Computed values

Ti on the Ir site at the coincidence interface between IrAl(110) and O-terminated α-quartz SiO2(0001) (most stable site, one solute atom per 1.27 nm², matched at 10:6 surface cells, rotated by 0°, SiO2 strained by 1.4% and -0.6%) was studied in r²SCAN (remark: an idealized interface, with no sites tried inside the SiO2; the partner has distorted; the host has moments that may be an artifact), where its distance from the Ti solute to the nearest Ir atom equals 2.62 Å, its distance from the Ti solute to the nearest O atom equals 2.80 Å, its distance from the Ti solute to the nearest Al atom equals 3.02 Å, its Bader charge of the Ti solute equals 1.64 e, its Hirshfeld magnetic moment of the titanium solute equals 0.00 μ_B and its Voronoi atomic volume of segregated Ti equals 17.5 Å3.